Simulation summary

Within WC, a film, in (001) orientation, of CeSbTe (film thickness ~9 Å) is found to have a largest local magnetic moment (spin contribution) of 0.600 μB.
orthorhombic MnIn2TeO8 (Cmmm, no. 65) was studied in HLE17, where its largest local magnetic moment (spin contribution) equals 3.120 μB.
Within HSE06 hybrid DFT, trigonal CrLiSe2 (P-3m1, no. 164) is found to have a largest local magnetic moment (spin contribution) of 3.135 μB.
Within HSE06 hybrid DFT, a (10-10)-oriented surface of hexagonal GaVO3 (P63/mmc, no. 194) (thickness t = 8.2 Å) is found to have a largest local magnetic moment (spin contribution) of 1.703 μB.
rhombohedral IrY6O12 (R-3, no. 148) was studied in r2SCAN meta-GGA, where its largest local magnetic moment (spin contribution) equals 1.667 μB.
Within optB88-vdW+U, cubic MnUBa2S6 (Fm-3m, no. 225) is found to have a largest local magnetic moment (spin contribution) of 4.217 μB.
Within r2SCAN meta-GGA, TbH2O2Cl (P21/m) (remark: not the ground state) is found to have a largest local magnetic moment (spin contribution) of 5.828 μB.
Within DD-RSH-CAM, a nitrogen-on-oxygen substitution (site 1 of 2) in orthorhombic LuH2O2Cl (Pnma, no. 62) (sublattice concentration 1/16) (remark: doubtful: the result may have an error that comes from the set-up or the analysis) is found to have a largest local magnetic moment (spin contribution) of 0.278 μB.
Within DFT (PBEsol), a (010)-oriented surface of orthorhombic CoFe4 (Fmmm, no. 69) (thickness t = 7.9 Å) is found to have a largest local magnetic moment (spin contribution) of 2.708 μB.
A nitrogen-on-oxygen substitution in tetragonal WCaO4 (I41/amd, no. 141) (sublattice concentration 1/24) was studied in DFT (PBEsol) (remark: doubtful: differences from other cells or methods may come from unequal k-meshes, smearings or other settings), where its largest local magnetic moment (spin contribution) equals 0.559 μB.
Within r2SCAN+D3(BJ), a neutral titanium antisite on the iodine site in monoclinic TiS2I2 (C2/m, no. 12) (30 atoms per supercell) is found to have a largest local magnetic moment (spin contribution) of 1.230 μB.
A (110)-oriented surface of triclinic CrSr2BaF8 (P-1, no. 2) (thickness t = 7.1 Å) was studied in r2SCAN meta-GGA, where its largest local magnetic moment (spin contribution) equals 3.260 μB.